At the r2SCAN+rVV10 level, the reaction Si-N + HBr → Si-Br + H-N of one molecule with one Si-N bond in amorphous Si36N22C28H54 (SiCN:H, [H] = 39 at.%) (at one 1.77 Å bond picked for a low transition state, with the attacked Si bonded to 1 H, 1 N and 2 C, and the leaving N to 1 H and 2 Si at angles of 114° and 121° to the bond, at the transition state) (remark: the glass is a bond-switching model; the highest of 2 saddles) shows an imaginary wavenumber with the rest of the glass held still of 69 cm-1, a distance from the attacked Si to the leaving N of 1.81 Å, a distance from the attacked Si to the molecule's Br of 3.42 Å, a distance from the molecule's Br to the transferred H of 1.54 Å and a distance from the leaving N to the transferred H of 1.75 Å.

According to r2SCAN+rVV10, the reaction P-O + HF → P-F + H-O of one molecule with one P-O bond in borophosphosilicate glass with a 3:2:14 molar ratio of boron to phosphorus to silicon (model composition Si28B6P4O75) (transition-state structure at a typical bond of length 1.56 Å, where the P under attack has 4 O neighbors and the departing O has 1 P and 1 Si, at 151° to the bond) (remark: the glass is a bond-switching model; other bonds change too; the highest of 3 saddles; the H passes by way of another atom; a higher saddle may lie on the way) has an imaginary wavenumber with the rest of the glass held still of 209 cm-1, a distance from the attacked P to the leaving O of 2.22 Å, a distance from the attacked P to the molecule's F of 1.58 Å, a distance from the molecule's F to the transferred H of 3.16 Å and a distance from the leaving O to the transferred H of 1.48 Å.

At the r2SCAN+rVV10 level, the reaction B-O + H2O → B-OH + H-O of one molecule with one B-O bond in B-doped silica glass with B/Si = 4/15 (simulated as Si30B8O72) (at one 1.37 Å bond picked for a low transition state, with the attacked B bonded to 3 O, and the leaving O to 1 B and 1 Si at an angle of 124° to the bond, at the transition state) (remark: the glass is a bond-switching model) shows an imaginary wavenumber with the rest of the glass held still of 1061 cm-1, a distance from the attacked B to the leaving O of 1.66 Å, a distance from the attacked B to the molecule's O of 1.55 Å, a distance from the molecule's O to the transferred H of 1.24 Å and a distance from the leaving O to the transferred H of 1.20 Å.

According to r2SCAN+rVV10, the reaction Si-H + H2 → Si-H + H2 of one molecule with one Si-H bond in hydrogenated amorphous silicon carbide (SiC:H) with 42% H (modelled as Si40C44H60) (at one 1.49 Å bond picked for a low transition state, with the attacked Si bonded to 1 H and 3 C, and the leaving H to 1 Si, at the transition state) (remark: the glass is a bond-switching model; other bonds change too) has an imaginary wavenumber with the rest of the glass held still of 1237 cm-1, a distance from the attacked Si to the leaving H of 1.75 Å, a distance from the attacked Si to the molecule's attacking H of 1.73 Å, a distance from the molecule's attacking H to the transferred H of 1.17 Å and a distance from the leaving H to the transferred H of 0.97 Å.

According to r2SCAN+rVV10, the reaction Sr-O + H2O → Sr-OH + H-O of one molecule with one Sr-O bond in amorphous SrTiO3 (at one 2.76 Å bond picked for a low transition state, with the attacked Sr bonded to 7 O, and the leaving O to 2 Ti and 2 Sr at angles of 93°, 95° and 135° to the bond, at the transition state) (remark: a learned potential made the glass; other bonds change too; the attacked bond doesn't fully break) has an imaginary wavenumber with the rest of the glass held still of 446 cm-1, a distance from the attacked Sr to the leaving O of 2.73 Å, a distance from the attacked Sr to the molecule's O of 2.78 Å, a distance from the molecule's O to the transferred H of 1.28 Å and a distance from the leaving O to the transferred H of 1.19 Å.

According to r2SCAN+rVV10, the reaction Si-H + NH3 → Si-NH2 + H2 of one molecule with one Si-H bond in amorphous Si46N32C26H28 (SiCN:H, [H] = 21 at.%) (at one 1.49 Å bond picked for a low transition state, with the attacked Si bonded to 1 H and 3 N, and the leaving H to 1 Si, at the transition state) (remark: the glass is a bond-switching model; other bonds change too; the highest of 2 saddles) has an imaginary wavenumber with the rest of the glass held still of 761 cm-1, a distance from the attacked Si to the leaving H of 2.61 Å, a distance from the attacked Si to the molecule's N of 1.79 Å, a distance from the molecule's N to the transferred H of 1.29 Å and a distance from the leaving H to the transferred H of 1.03 Å.

According to r2SCAN+rVV10, the reaction Si-N + NH3 → Si-NH2 + H-N of one molecule with one Si-N bond in amorphous SiBCN (hydrogen content 8 at.%, cell composition Si28B24N54C8H10) (at one 1.74 Å bond picked as typical, with the attacked Si bonded to 4 N, and the leaving N to 1 B and 2 Si at angles of 116° and 121° to the bond, at the transition state) (remark: the glass is a bond-switching model; other bonds change too; the attacked bond doesn't fully break) has an imaginary wavenumber with the rest of the glass held still of 960 cm-1, a distance from the attacked Si to the leaving N of 1.95 Å, a distance from the attacked Si to the molecule's N of 1.84 Å, a distance from the molecule's N to the transferred H of 1.47 Å and a distance from the leaving N to the transferred H of 1.19 Å.

According to r2SCAN+rVV10, the reaction Si-Si + HF → Si-F + H-Si of one molecule with one Si-Si bond in silicon-rich amorphous SiN:H network in which H makes up 13% of the atoms (Si52N56H16 cell) (at one 2.41 Å bond picked as typical, with the attacked Si bonded to 1 H, 2 N and 1 Si, and the leaving Si to 3 N and 1 Si at angles of 107°, 110° and 111° to the bond, at the transition state) (remark: the glass is a bond-switching model; other bonds change too) has an imaginary wavenumber with the rest of the glass held still of 989 cm-1, a distance from the attacked Si to the leaving Si of 2.80 Å, a distance from the attacked Si to the molecule's F of 2.09 Å, a distance from the molecule's F to the transferred H of 1.22 Å and a distance from the leaving Si to the transferred H of 1.78 Å.

At the r2SCAN+rVV10 level, the reaction C=C + HF → C(F)-CH of one molecule with one C=C bond in a-C:H with 36 at.% H (modeled as C96H54) (at one 1.35 Å bond picked for a low transition state, with the attacked C bonded to 3 C, and the double bond's other C to 3 C at angles of 109° and 115° to the bond, at the transition state) (remark: the glass is a bond-switching model) shows an imaginary wavenumber with the rest of the glass held still of 122 cm-1, a distance from the attacked C to the double bond's other C of 1.48 Å, a distance from the attacked C to the molecule's F of 2.47 Å, a distance from the molecule's F to the transferred H of 1.94 Å and a distance from the double bond's other C to the transferred H of 1.11 Å.

At the r2SCAN+rVV10 level, the reaction Si-O + HF → Si-F + H-O of one molecule with one Si-O bond in amorphous silicon oxycarbide with 9% C and no H (modelled as Si42C10O64) (at one 1.61 Å bond picked as typical, with the attacked Si bonded to 4 O, and the leaving O to 2 Si at an angle of 122° to the bond, at the transition state) (remark: the glass is a bond-switching model; the attacked bond doesn't fully break) shows an imaginary wavenumber with the rest of the glass held still of 716 cm-1, a distance from the attacked Si to the leaving O of 1.75 Å, a distance from the attacked Si to the molecule's F of 1.88 Å, a distance from the molecule's F to the transferred H of 1.12 Å and a distance from the leaving O to the transferred H of 1.29 Å.

At the r2SCAN+rVV10 level, the reaction Si-F + HF → Si-F + HF of one molecule with one Si-F bond in FSG dielectric (SiOF) with [F] = 7 at.% (Si36F8O68) (at one 1.58 Å bond picked for a low transition state, with the attacked Si bonded to F at 1.58, O at 1.60, O at 1.61 and O at 1.61 Å, and the leaving F to Si at 1.58 Å, the 2nd of 2 such, at the transition state) (remark: the glass is a bond-switching model) shows an imaginary wavenumber with the rest of the glass held still of 459 cm-1, a distance from the attacked Si to the leaving F of 1.89 Å, a distance from the attacked Si to the molecule's F of 1.83 Å, a distance from the molecule's F to the transferred H of 1.22 Å and a distance from the leaving F to the transferred H of 1.11 Å.

At the r2SCAN+rVV10 level, the reaction Si-O + H2O → Si-OH + H-O of one molecule with one Si-O bond in x = 1.75 composition of a-SiOₓ modeled by Si40O70 (at one 1.64 Å bond picked for a low transition state and for a low product, with the attacked Si bonded to 3 O and 1 Si, and the leaving O to 2 Si at an angle of 139° to the bond, at the transition state) (remark: the glass is a bond-switching model) shows an imaginary wavenumber with the rest of the glass held still of 454 cm-1, a distance from the attacked Si to the leaving O of 2.03 Å, a distance from the attacked Si to the molecule's O of 1.76 Å, a distance from the molecule's O to the transferred H of 1.08 Å and a distance from the leaving O to the transferred H of 1.37 Å.

At the r2SCAN+rVV10 level, the reaction Si-O + HF → Si-F + H-O of one molecule with one Si-O bond in organosilicate glass (SiCOH) with 25% of the bridging O atoms replaced by CH2 (Si32C16O48H32 supercell) (TS structure for a 1.62 Å scissile bond chosen as representative, where the attacked silicon has 4 O ligands and the leaving oxygen binds 2 Si at 144° to the bond) (remark: the glass is a bond-switching model) shows an imaginary wavenumber with the rest of the glass held still of 119 cm-1, a distance from the attacked Si to the leaving O of 1.80 Å, a distance from the attacked Si to the molecule's F of 1.94 Å, a distance from the molecule's F to the transferred H of 1.34 Å and a distance from the leaving O to the transferred H of 1.07 Å.

At the r2SCAN+rVV10 level, the reaction Si-O + NH3 → Si-NH2 + H-O of one molecule with one Si-O bond in phosphosilicate glass (PSG) with P:Si = 1:8 (Si32P4O74 model) (TS structure for a 1.6 Å scissile bond chosen as representative, where the attacked silicon has 4 O ligands and the leaving oxygen binds 2 Si at 161° to the bond) (remark: the glass is a bond-switching model; the attacked bond doesn't fully break) shows an imaginary wavenumber with the rest of the glass held still of 263 cm-1, a distance from the attacked Si to the leaving O of 2.68 Å, a distance from the attacked Si to the molecule's N of 1.80 Å, a distance from the molecule's N to the transferred H of 1.13 Å and a distance from the leaving O to the transferred H of 1.40 Å.

At the r2SCAN+rVV10 level, the reaction Si-CH3 + H2S → Si-SH + CH4 of one molecule with one Si-CH3 bond in Si27C18O45H54 model of organosilicate glass (SiCOH) with a methyl-to-silicon ratio of 2:3 (transition structure for one typical scissile bond (originally 1.84 Å), attack at Si bearing 3 O and 1 C, leaving-group C attached to 3 H and 1 Si at 111°, 111° and 111° to the intact bond) (remark: the glass is a bond-switching model) shows an imaginary wavenumber with the rest of the glass held still of 741 cm-1, a distance from the attacked Si to the leaving C of 2.15 Å, a distance from the attacked Si to the molecule's S of 2.48 Å, a distance from the molecule's S to the transferred H of 1.79 Å and a distance from the leaving C to the transferred H of 1.29 Å.

At the r2SCAN+rVV10 level, the reaction Si-CH3 + NH3 → Si-NH2 + CH4 of one molecule with one Si-CH3 bond in Si22C22O33H66 model of organosilicate glass (SiCOH) with a methyl-to-silicon ratio of 1 (at one 1.84 Å bond picked for a low product, with the attacked Si bonded to 3 O and 1 C, and the leaving C to 3 H and 1 Si at angles of 110°, 112° and 112° to the bond, at the transition state) (remark: the glass is a bond-switching model) shows an imaginary wavenumber with the rest of the glass held still of 1237 cm-1, a distance from the attacked Si to the leaving C of 2.32 Å, a distance from the attacked Si to the molecule's N of 1.83 Å, a distance from the molecule's N to the transferred H of 1.19 Å and a distance from the leaving C to the transferred H of 1.53 Å.